Computed values

Crystal, Functional, Remark, "σ(min. single-hop Ea) over void-adjacent sites (N₂ migration, q = 0) [eV]"
(N₂)_i in a-GaZnO (Ga:Zn = 1:1), r²SCAN, a learned potential made the glass; not checked against measurements; a lower hop is often missed; one hop doesn't show how mobile it is, 0.39